Calculated properties

Calculations on an ordered monolayer of the phosphonic acid C11H26NO3P (R-PO(OH)2 → RPO3H* + ½ H2, R = 11-aminoundecyl) on bare Rh(111) substrate (Γ = 4.6 molecules nm⁻², 2/cell) with r²SCAN+rVV10 on rev-vdW-DF2 geometries (remark: this kind of calculation missed its lab check; such changes were mostly too negative) yield a change in work function on coating of -1.56 eV.

Calculations on the (Sr_Hf–Ta_Hf) defect complex in m-hafnium oxide (charge -1, atom: Sr with 7 O at 2.28 to 2.46 Å, part of the defect) with r²SCAN ΔSCF (remark: such values missed their lab check, which had only other elements) yield a core-level Sr 3d binding-energy shift (relative to Sr on Hf's site at charge -2) of 0.32 eV, an initial-state part of the Sr 3d shift (relative to Sr on Hf's site at charge -2) of 0.31 eV and a final-state (screening) part of the Sr 3d shift (relative to Sr on Hf's site at charge -2) of 0.01 eV.

With ωB97M-V/SMD//B3LYP-D4, we obtain for the aqueous cleavage of the Si-Ge bond of Si(OH)3-Ge(SiH3)3 (a cluster model of SiGe) by HF (3 further explicit waters, etchant at 1 mol/L, associative path) (remark: this method missed its lab check; ωB97M-V's barriers for Ge and SiGe are far above those from measured etch rates) a gas-phase electronic part of the Gibbs energy barrier at 25 °C of -11.1 kJ/mol, a continuum solvation part of the Gibbs energy barrier at 25 °C of -1.1 kJ/mol, a zero-point part of the Gibbs energy barrier at 25 °C of 10.3 kJ/mol, a thermal enthalpy part of the Gibbs energy barrier at 25 °C of -2.6 kJ/mol and an entropic (-TΔS) part of the Gibbs energy barrier at 25 °C of 58.6 kJ/mol.

Calculations on the (C_O–Mg_Hf) defect complex in HZO (HfZrO₄) [Pc] (polar orthorhombic phase, Hf and Zr in alternate (001) planes, charge -1, spin 1/2, on the O site with 2 Hf and 1 Zr at a mean 2.11 Å, about C1 symmetry, nucleus: O with 2 Zr at 2.10 to 2.21 Å, 1 Mg at 2.17 Å and 1 Hf at 2.18 Å, 2.75 Å from the atom with the most spin) with hybrid DFT (HSE06) yield a principal ¹⁷O hyperfine value (smallest in size) of -15.1 MHz, a principal ¹⁷O hyperfine value (middle in size) of -15.2 MHz, a principal ¹⁷O hyperfine value (largest in size) of -32.7 MHz and a core-polarization part of the isotropic ¹⁷O hyperfine coupling of 4.41 MHz.

With r²SCAN+rVV10, we obtain for cation-deficient rocksalt ZnO with 8.33% In and 4.17% compensating vacancies on the cation sublattice (no applied stress, one SQS realization with cell contents Zn₄₂In₄O₄₈) (remark: not checked against measurements) a lattice constant a of 4.289 Å.

Calculations on a-Ga-Zn-O (Ga:Zn = 1:2) containing an Cl_i defect (mean over sites, Fermi level at the conduction band minimum, against ½Cl₂) with DFT (r2SCAN) (remark: a learned potential made the glass; not checked against measurements) yield a formation energy (charge -1) of -1.67 eV.

With DD-PBE0 on HSE06 geometries, we obtain for the (Be_Ga–Mn_Ga) defect complex in wurtzite gallium nitride (charge +1, spin 1, about Cs symmetry, nucleus: Ga with 4 N at 1.93 to 2.01 Å, 3.2 Å from the atom with the most spin, mean of 2 alike) a quadrupole coupling eQVzz/h of ⁶⁹Ga of 21.6 MHz and a net spin on the atom (in its Voronoi cell) of 0.008 electrons.

With binary-encounter-Bethe (BEB) theory on G0W0 levels//ωB97X-D3(BJ), we obtain for gaseous IrO2(OH)2 (name: dihydroxodioxoiridium) (remark: not checked against measurements) an electron-impact ionization rate coefficient (Maxwellian electrons, kT = 2 eV) of 1.6e-16 m³/s, an electron-impact ionization rate coefficient (Maxwellian electrons, kT = 3 eV) of 1.6e-15 m³/s, an electron-impact ionization rate coefficient (Maxwellian electrons, kT = 5 eV) of 1.2e-14 m³/s and an electron-impact ionization rate coefficient (Maxwellian electrons, kT = 10 eV) of 7e-14 m³/s.

Calculations on one impact of a neutral 35 eV Ar atom on bare amorphous InGaZnO4 (incident along the normal, on a line that passes 0.86 Å from O 2.0 Å below the top and 1.02 Å from Zn 2.0 Å below the top, slab at 0 K) with r²SCAN molecular dynamics (remark: one trajectory, not a mean; a learned potential made the glass) yield a greatest recoil energy of any of the slab's In atoms of 2.02 eV, a greatest recoil energy of any of the slab's Ga atoms of 2.39 eV and a greatest recoil energy of any of the slab's Zn atoms of 12.20 eV.

Calculations on atomic Si on the Pd(111) surface (1.7 Si atoms/nm², most stable site) with BEEF-vdW on rescaled rev-vdW-DF2 geometries (remark: the same calculation in rev-vdW-DF2 missed its lab check on pure metals) yield an adsorption energy (Si taken from solid Si, negative if exothermic) of -1.11 eV.

Calculations on the point defect Pdᵢ in silicon carbodiimide nitride (Si₂CN₄) [Aea2] with DFT (r2SCAN) yield a distance from the Pd atom to its nearest neighbour, N (charge +2) of 2.09 Å, a distance from the Pd atom to its nearest neighbour, N (charge +1) of 2.19 Å, a distance from the Pd atom to its nearest neighbour, C (charge 0) of 2.07 Å, a distance from the Pd atom to its nearest neighbour, C (charge -1) of 2.11 Å and a distance from the Pd atom to its nearest neighbour, C (charge -2) of 2.05 Å.

With DFT-LDA, we obtain for polar orthorhombic ZrO₂ (Pca2₁) with N on 3.12% of anion sites, charge-compensated by vacancies on 1.56% of O sites ((111) film at 0% biaxial strain, Zr32O61N2 cell, lowest unconstrained path found for polarization reversal in 32 formula units) (remark: not checked against measurements; its saddle is one of uniform reversal) a switching barrier of 24.9 meV per formula unit.

Calculations on an O atom (bonded to 1 Ga and 2 Zn; 3.11 Å from the defect) at interstitial H (charge -1; as H on metal; nearest metals Ga at 1.8 Å, Zn at 1.8 Å, Zn at 2.8 Å, In at 2.9 Å and Ga at 3.1 Å) in amorphous phase of In-Ga-Zn-O with 1:3:2 cation stoichiometry with HSE06 on r²SCAN geometries (remark: such values missed their lab check; a learned potential made the glass; usually not the lowest form at this charge) yield a quadrupole coupling C_Q of ¹⁷O of 5.51 MHz.

With rev-vdW-DF2, we obtain for the band of the antisymmetric Mo-Cl stretch of Cl bonded to Mo (one mode per cell) at the reacting site after the step O-H* + MoCl5 → O-MoCl4* + HCl on (101) surface of α-cristobalite SiO₂ with 4.9 Q³ silanols/nm² (lateral cell size 1.6 nm²) (remark: not checked against measurements; the product may have lower forms; less sure, as it couples to atoms that were held) an infrared intensity (per cell, field normal to the surface) of 0.1 km/mol.

Calculations on the gas-phase protolysis MnCp2 + HBr → MnCpBr + CpH with ωB97M-V//ωB97X-D3(BJ) yield a Eckart tunneling factor at the highest transition state (100 °C) of 1, a Eckart tunneling factor at the highest transition state (200 °C) of 1, a Eckart tunneling factor at the highest transition state (300 °C) of 1 and a Eckart tunneling factor at the highest transition state (400 °C) of 1.

Calculations on a surface Al atom (bonded to 4 O, and to O of the adsorbate; 1.8 Å below the adsorbate-free surface's top heavy atom) beside intact adsorbed Hf(OiPr)4 on amorphous Al₂O₃ with a surface OH density of 7.2 nm⁻² (areal coverage of 0.45 per square nanometer) with r²SCAN ΔSCF on r²SCAN+rVV10 geometries (remark: its lab check passed, but had no case like this; one small patch, and a learned potential made the glass; the surface is metastable, as it has a lower form) yield a core-level Al 2p3/2 binding-energy shift (relative to the substrate's own line) of 0.30 eV, an initial-state part of the Al 2p3/2 shift (relative to the substrate's own line) of 0.29 eV and a final-state (screening) part of the Al 2p3/2 shift (relative to the substrate's own line) of 0.01 eV.

Calculations on an O atom (bonded to 1 Ga and 3 Zn; 3.25 Å from the defect) at interstitial H (charge -1; as H on metal; nearest metals Zn at 1.7 Å, Zn at 1.7 Å, Zn at 3.1 Å, Zn at 3.1 Å and Zn at 3.3 Å) in amorphous phase of In-Ga-Zn-O with 1:3:6 cation stoichiometry with HSE06 on r²SCAN geometries (remark: such values missed their lab check; a learned potential made the glass; usually not the lowest form at this charge) yield a quadrupole coupling C_Q of ¹⁷O of 3.42 MHz.

With PBE0-D3(BJ)//ωB97X-D3(BJ), we obtain for the gas-phase protolysis CrO2Cl2 + CH3OH → CrO2(CH3O)Cl + HCl (remark: the same calculation in ωB97M-V missed its lab check on transition metals' reaction enthalpies) a reaction enthalpy at 298 K of -5.5 kJ/mol.

With hybrid DFT (HSE06), we obtain for W on Si's site in zinc-blende SiGe [F-43m] (an ordered alloy, charge 0, spin 1, about Td symmetry, nucleus: Si with 4 Ge at 2.40 Å, 3.95 Å from the atom with the most spin, mean of 12 alike) (remark: the isotropic part lacks core polarization) a principal ²⁹Si hyperfine value (smallest in size) of -16.1 MHz, a principal ²⁹Si hyperfine value (middle in size) of -16.1 MHz and a principal ²⁹Si hyperfine value (largest in size) of -18.9 MHz.

Calculations on Ta diffusion along the (21-31) twin boundary in hcp Ru with DFT (PBEsol) (remark: the same calculation in r2SCAN missed its lab check; may depend on the cell's width) yield a migration barrier of the Ta interstitial or interstitialcy (along [-12-1-3]) of 1.96 eV and a migration barrier of the Ta interstitial or interstitialcy (in the plane, perpendicular to [-12-1-3]) of 1.96 eV.

With r²SCAN with semicore states, we obtain for an In atom (bonded to 5 O at 2.07 to 2.28 Å) in amorphous-phase In₂O₃ (no defects, quench #6) (remark: such values missed their lab check, which had only other elements; a learned potential made the glass) a quadrupole coupling C_Q of ¹¹⁵In of -212 MHz.

Calculations on a 4-atom Zn cluster on bare β-Mo₂N(001) (most favorable lying-down configuration) with DFT (PBEsol) yield a shortest Zn-Zn distance within the cluster of 2.83 Å, a shortest distance to a surface N atom of 2.09 Å, a net Bader charge on the cluster of -0.26 e, a net Hirshfeld spin moment on the cluster of 0.0 μB and an adhesion energy against the free cluster frozen in this shape (positive if bound) of 6.74 eV.

Calculations on an ordered monolayer of the thiol C6H6S (R-SH → RS* + H*, R = phenyl, H* on a surface anion) on bare monoclinic ZrO2(001) with BEEF-vdW on rev-vdW-DF2 geometries (remark: not checked against measurements; the surface may rebuild to a lower form; a small difference, which magnifies errors) yield a reaction energy per added molecule (on going from 2.48 to 3.73 per nm², negative if favourable) of -0.4 eV.

With r²SCAN+rVV10, we obtain for a S adatom on W(211) (remark: not checked against measurements; the program warned about an electronic state; the slab's magnetism may be an artefact) an adsorption energy from the free atom (negative if bound) of -6.251 eV.

With optB88-vdW on rev-vdW-DF2 geometries, we obtain for an ordered monolayer of C6H6O (R-OH → RO* + ½ H2, R = phenyl) on bare Ni(111) substrate (Γ = 4.81 molecules nm⁻², 2/cell) (remark: this kind of calculation missed its lab check; such changes were mostly too negative; noisy by about 0.05 eV) a change in work function on coating of -1.37 eV.

With DD-r²SCAN + one-dimensional multiphonon theory with HSE06 coupling, we obtain for the (F_C–V_C) defect complex in 4H-silicon carbide (C(k) and C(k) sites, total magnetization 0 μ_B (q = +3) and 1 μ_B (q = +2), metastable structure at q = +3) (remark: the repulsion is overstated; such values missed their lab check badly, and real capture can be far faster) a direct multiphonon capture cross-section at 300 K (hole capture at charge +2) of 7e-21 cm².

With transition-state theory on r²SCAN+rVV10, we obtain for one H2 molecule in amorphous Hf2Si2O5N2 (at one cell's bottleneck, in a ring of 3 Hf, 2 Si, 2 N and 3 O atoms, centred 1.61 Å from the nearest atom of the undisturbed glass, closest contact H to O 1.75 Å) (remark: not checked against measurements; a learned potential made the glass; uncertain by an order of magnitude or more; a real film may be far more permeable) a log10 of the permeability in mol/(m s Pa) (that cell's, dilute gas, 25 °C) of -32.4, a log10 of the permeability in mol/(m s Pa) (that cell's, dilute gas, 200 °C) of -25.4, a log10 of the permeability in mol/(m s Pa) (that cell's, dilute gas, 400 °C) of -21.9 and a log10 of the permeability in mol/(m s Pa) (that cell's, dilute gas, 900 °C) of -18.3.

With hybrid DFT (HSE06), we obtain for the point defect Tc_Mg in B1 magnesium oxide (charge +3, spin 1, about D4h symmetry, nucleus: Mg with 6 O at 2.03 to 2.18 Å, 3.06 Å from the atom with the most spin, mean of 8 alike) (remark: the isotropic part lacks core polarization) an isotropic ²⁵Mg hyperfine coupling a of -1.03 MHz and an axial ²⁵Mg hyperfine coupling b (A∥ = a + 2b) of -0.21 MHz.

Calculations on one impact of a neutral 50 eV Ar atom on fluorine-terminated silicon (100) in the 2×1 reconstruction (one F at each end of every dimer) (incident at 75° from the normal, on a line that passes 0.63 Å from F 1.5 Å above the top and 1.83 Å from F 1.5 Å above the top, slab at 0 K, at the moment of the greatest force on the projectile) with HSE06 on r²SCAN geometries (remark: not checked against measurements; one trajectory, not a mean) yield a potential energy (relative to the slab at rest and the projectile far away) of 13.71 eV.

With r²SCAN ΔSCF, we obtain for an O atom (neighbours Ga at 1.80 Å (which has 4 O), Ga at 1.84 Å (3 O); 3.79 Å from the defect) at an O vacancy holding one H (charge -1; as H on metal; the missing O was bonded to 3 Ga; nearest metals Ga at 1.9 Å, Ga at 2.0 Å, Ga at 2.5 Å, Ga at 2.9 Å and Zn at 3.0 Å) in a-GaZnO (Ga:Zn = 5:1) (remark: not checked against measurements; a learned potential made the glass; metals trap two of the electrons; includes a lasting rearrangement of the glass; without the cell's charged background, about 0.2 eV higher per unit of positive charge) a core-level O 1s binding-energy shift (relative to its element's mean in the defect-free film) of -1.60 eV.

Calculations on the reaction Si-H + H2S → Si-SH + H2 of one molecule with one Si-H bond in hydrogenated amorphous silicon, with 10% H (modelled as H12Si108) (at one 1.49 Å bond picked as typical, with the attacked Si bonded to 2 H and 2 Si, and the leaving H to 1 Si) with transition-state theory on r²SCAN+rVV10 (remark: not checked against measurements; a learned potential made the glass; some cells of the glass have a lower form; no tunnelling or back reaction) yield a log10 of the rate per bond in s⁻¹ (in equilibrium with the gas at 1 bar, 400 °C) of -7.0 and a log10 of the rate per bond in s⁻¹ (in equilibrium with the gas at 1 bar, 900 °C) of -1.6.

Calculations on the (Zr_Al–Hᵢ) defect complex in wurtzite aluminum nitride [P6₃mc] (charge +1, spin 1/2, about Cs symmetry, nucleus: N with 4 Al at 1.89 to 1.90 Å, 2.29 Å from the atom with the most spin) with hybrid DFT (HSE06) (remark: this charge is never the stable one) yield a principal ¹⁴N hyperfine value (smallest in size) of 4.89 MHz, a principal ¹⁴N hyperfine value (middle in size) of 4.96 MHz, a principal ¹⁴N hyperfine value (largest in size) of 15.9 MHz and a core-polarization part of the isotropic ¹⁴N hyperfine coupling of -3.38 MHz.